non-crystalline Al2O3 with 7.2 surface OH groups per square nanometer, reaction AlMe3 → AlMe2* + Me* (AlMe3 = trimethylaluminium), 1.11 nm² slab cell, gas phase at 10 Pa by transition-state theory on r²SCAN+rVV10 (remark: this method missed its lab check on sticking probabilities; includes a surface proton's move; one patch of a glass that a learned potential made; other bonds change too; the product can fall back, so it assumes a further step that takes 1 s; the slab has a lower form; with estimated vibrations) -> log10 of the net rate per site in s⁻¹ at 150 °C, ignoring competing reactions 0.2, log10 of the net rate per site in s⁻¹ at 250 °C, ignoring competing reactions -0.1, log10 of the net rate per site in s⁻¹ at 350 °C, ignoring competing reactions -0.6, log10 of the net rate per site in s⁻¹ at 450 °C, ignoring competing reactions -2.4
Ru (0001), bare, reaction Ru(tmm)(CO)3 → Ru(tmm)(CO)2* + CO* (Ru(tmm)(CO)3 = tricarbonyl(trimethylenemethane)ruthenium) at a full inhibitor layer of benzaldehyde (bound by benzaldehyde → C7H5O* + ½ H2; 2.5 per nm²), 1.57 nm² slab cell, gas phase at 10 Pa by transition-state theory on rev-vdW-DF2//r²SCAN+rVV10 (remark: not checked against measurements; a spectator ligand has slipped on or left its metal; from a constrained structure, not a true saddle; other bonds change too; the inhibitors move aside, over an unknown barrier; the product can fall back, so it assumes a further step that takes 1 s; the top may be a constrained point on the way into the layer; with estimated vibrations) -> log10 of the net rate per site in s⁻¹ at 150 °C, ignoring competing reactions -25.1, log10 of the net rate per site in s⁻¹ at 250 °C, ignoring competing reactions -20.7, log10 of the net rate per site in s⁻¹ at 350 °C, ignoring competing reactions -19.4